Computed values

Within HSE06+D3, triclinic C8H8O2Te2 in P-1 (-1% biaxial strain in the (001) plane) is found to have an a-axis length of 4.047 Å, a unit-cell parameter b of 5.868 Å, a c lattice constant of 10.52 Å, a crystal density of 2.667 g/cm^3, a mean nearest-neighbour (NN) spacing of 1.240 Å and a shortest Te–neighbor distance in the first coordination shell of 2.065 Å.

Within r2SCAN, monoclinic Ba2GaPSn in P2_1/m is found to have an a-axis length of 7.906 Å, a unit-cell parameter b of 4.593 Å, a c lattice constant of 10.12 Å, a crystal density of 4.686 g/cm^3, a mean nearest-neighbour (NN) spacing of 2.716 Å and a lattice parameter β (conventional cell) of 107.7 °.